DFT results

Crystal; Space group; Functional; Remark; Energy relative to the I-42d order [meV/atom]
BeSiSb2; Aem2; r2SCANh; doubtful: it includes the strain energy of another functional's geometry; 29.15